[LDA on r2SCAN+rVV10 geometries] shorted metal-ferroelectric-metal structure of Pca2_1 Hf0.5Zr0.5O2(001) with Mo(110) as top and bottom electrodes, 8 cation planes thick, ordered alloy, bcc Mo strained to fit the film, single domain, polarization counted from cubic fluorite, with Si in place of all the outermost cations at its top interface, at the top electrode (remark: the same calculation in r2SCAN+rVV10 missed its lab check; an interface reacted; includes any change in the interface's bonding): ferroelectric modulation of the electron barrier height (polarisation away from minus towards the electrode) = 0.72 eV
[PBEsol] bare (110)-oriented W, band of the skeletal bend at C bonded to three C and Ru (the 2nd highest in wavenumber of 3 such; 2 modes per cell) at the reacting site after the step Ru(dmbd)(CO)3 → Ru(dmbd)(CO)2* + CO* (dmbd = 2,3-dimethylbutadiene), 1.1 nm² cell (remark: not checked against measurements; the product may have lower forms): IR band intensity per simulation cell (electric field along the surface normal) = 0.7 km/mol
[DD-r2SCAN] corundum (alumina), zinc-vacancy pair (Zn_Al–V_O), in its lowest form at each charge (remark: the supercell may bias an open shell's anisotropy; not checked against measurements): lowest eigenvalue of the elastic dipole tensor in charge state 0 (positive for lattice expansion) = 2.2 eV, P_2 (q = 0), elastic dipole tensor eigenvalue with P_1 ≤ P_2 ≤ P_3 (positive for expansion) = 5.1 eV, largest principal value of the elastic dipole tensor in charge state 0 (positive for lattice expansion) = 9.5 eV
[r2SCAN+rVV10//rev-vdW-DF2] cleavage of SiH2I2* into SiHI2* + H* on a tetragonal MoSi2(112) slab terminated by Si and pre-covered by 1.8 C6H6 per nm², 1.65 nm² cell (remark: the same calculation in rev-vdW-DF2 missed its lab check on clean surfaces' barriers; an adsorbed state may be short-lived): reverse E_a relative to isolated adsorbed products = 1.31 eV
[HSE06] 4H-silicon carbide, cadmium on the silicon site, 4H polytype, charge 0, spin 1, on the hexagonal site of Si, about Cs symmetry, nucleus: Si with 4 C at 1.85 to 1.89 Å, 1.85 Å from the atom with the most spin, mean of 2 alike: net spin within the atom's Voronoi cell = 0.008 electrons, net s-electron spin within the atom's projector augmented-wave sphere = -0.003 electrons, spin-up minus spin-down p occupation in the atom's PAW sphere = -0.003 electrons, N_d↑ − N_d↓ in the atom's PAW sphere = 0.010 electrons
[r2SCAN+rVV10] adsorbate-free Pt (111) facet, O atom (in C5O5W; bonded to C; O-C 1.13 Å) of the adsorbed product of the step W(CO)6 → W(CO)5* + CO*, coverage 0.94 per nm² (remark: the program warned about the relaxation's electronic state; the product may have lower forms): height above the topmost non-hydrogen atom of the adsorbate-free surface = 5.2 angstrom
[G0W0@ωB97X-D3(BJ)//ωB97X-D3(BJ)] gaseous MgFCl, name: chlorofluoromagnesium: E_B of occupied level 1 (numbered from the HOMO, degenerate levels grouped) = 11.9 eV
[optB88-vdW//rev-vdW-DF2] atomic H adsorbed on Al/Ni-terminated NiAl(110) precovered with 1.2 iPr-dad per nm², 1.64 nm² cell, iPr-dad: 1,4-diisopropyl-1,4-diazabutadiene (remark: the same calculation in rev-vdW-DF2 missed its lab check on clean surfaces): formation energy relative to H2(g) = -0.24 eV
[r2SCAN on HSE06 geometries] monoclinic HfO2 (P21/c), Al on Hf's site next to W on Hf's site, charge -2, spin 3/2, about C1 symmetry: total spin population on the Al atoms = 0.01 electrons, total spin population on the Hf atoms = 0.14 electrons, total spin population on the O atoms = 0.64 electrons, total spin population on the W atoms = 2.21 electrons
[PW6B95-D3(BJ)//ωB97X-D3(BJ)] the gas-phase ligand exchange TiH2F2 + SiH4 → TiH3F + SiH3F (remark: not checked against measurements; the saddle lies below the separated products): ΔH‡ (298 K, singlet path, vs. separated reactants) = 78.9 kJ mol⁻¹
[HSE06 on r2SCAN geometries] a-In–Ga–Zn–O with cation ratio In:Ga:Zn = 1:1:2, H atom (neighbours Ga at 1.69 Å (which has 3 O), Zn at 1.85 Å (3 O), Zn at 1.92 Å (3 O); nearest O at 2.55 and 2.73 Å) at an O vacancy with one H 3.4 Å away (charge 0; as H on metal; the missing O was bonded to 1 Ga and 3 Zn; the metals nearest to the vacant site are Zn at 1.8 Å, Ga at 1.8 Å, Zn at 2.9 Å, Zn at 3.4 Å and Zn at 3.4 Å) (remark: a learned potential made the glass; this form is never the stable one in HSE06): s-channel spin population in the atom's projector augmented-wave sphere = 0.001 electrons
[rev-vdW-DF2] low-cristobalite SiO2(101) (single-silanol coverage: 4.9 nm⁻²), band of the Si-O stretch of OH bonded to Si (2 modes per cell) at the reacting site before the step Hf-O-H* + SiCl4 → Hf-O-SiCl3* + HCl (earlier: HfCl4 binds at O-H and loses Cl as HCl, then H2O replaces the grafted group's Cl with OH, releasing HCl (three times)), 1.6 nm² cell (remark: such values missed their lab check in r2SCAN+rVV10): harmonic freq. (intensity-weighted avg.) = 919 cm^-1